Mg$_3$LiAg$_2$ (P4/mmm) by OFR2 => formation energy -0.16 eV atom⁻¹
In$_7$GaN$_5$Sb$_3$ (R3m) by DFT-r2SCAN => formation energy 0.10 eV atom⁻¹
Ag$_2$SbGaSe$_4$ (Ama2) by DFT-r2SCAN => formation energy -0.26 eV atom⁻¹
NaClF (I4/mmm) by DFT-HSE06 => formation energy -1.81 eV atom⁻¹
ordered Mn$_8$Sn$_{0.5}$Ge$_{0.5}$ (C2/m) by DFT-r2SCAN => formation energy 0.47 eV atom⁻¹
CaCu$_5$AlGa (Cmcm) by DFT-r2SCAN => formation energy -0.04 eV atom⁻¹
Mg$_2$NiAu$_3$Zn$_{10}$ (Cm) by PET-OMat-S (machine-learned potential) => formation energy -0.20 eV atom⁻¹
Sc4RhAu2Ga (R-3m) by DFT-PBEsol => formation energy -0.81 eV atom⁻¹
NaLaZr$_2$O$_6$ (P4/mmm) by DFT-r2SCAN => formation energy -3.48 eV atom⁻¹
ZnSc$_2$SnO$_6$ (R3) by DFT-PBEsol => formation energy -2.60 eV atom⁻¹
HfZr$_2$PtAu$_2$Al$_3$ (Amm2) by optB88-vdW => formation energy -0.82 eV atom⁻¹
ZrTa$_2$Ti$_3$Ge$_2$Si (Amm2) by r²SCAN-L (remark: doubtful: it includes the strain energy of another functional's geometry) => formation energy -0.61 eV atom⁻¹
ZrTiMoN$_3$ (I4mm) by SCAN (remark: doubtful: it includes the strain energy of another functional's geometry) => formation energy -1.36 eV atom⁻¹
Pd$_3$Ni$_3$Cd$_2$ (Pmmm) by MACE-MPA-0 (machine-learned potential) => formation energy -0.04 eV atom⁻¹
Y$_2$TiAu$_6$ (P6/mmm) by MACE-MPA-0 (machine-learned potential) => formation energy -0.55 eV atom⁻¹
BaSn$_2$ (P6/mmm) by DFT-r2SCAN => formation energy -0.60 eV atom⁻¹
Ca$_2$CdAsBi (Cmc2$_1$) by DFT-HSE06 => formation energy -0.89 eV atom⁻¹
Li$_3$PtPd$_8$ (R$\bar{3}$m) by DFT-r2SCAN => formation energy -0.13 eV atom⁻¹
BaNiS$_2$O$_8$ (R$\bar{3}$) by BLYP (remark: doubtful: it includes the strain energy of another functional's geometry) => formation energy -1.61 eV atom⁻¹
MnFeCo$_3$Pt$_3$ (P4mm) by DFT (LDA) (remark: doubtful: it includes the strain energy of another functional's geometry) => formation energy -0.03 eV atom⁻¹
Nb$_6$C$_5$N (P$\bar{3}$1m) by SevenNet-0 (machine-learned potential) => formation energy -0.54 eV atom⁻¹
ordered Ga$_{0.625}$Al$_{0.375}$P (R3m) by PBEsol+D3 (remark: doubtful: it includes the strain energy of another functional's geometry) => formation energy -0.46 eV atom⁻¹
InAl$_4$N$_2$P$_3$ (R3m) by vdW-DF (remark: doubtful: it includes the strain energy of another functional's geometry) => formation energy -0.65 eV atom⁻¹
BaCu$_2$Si (P6$_3$/mmc) by DFT (LDA) (remark: doubtful: it includes the strain energy of another functional's geometry) => formation energy -0.26 eV atom⁻¹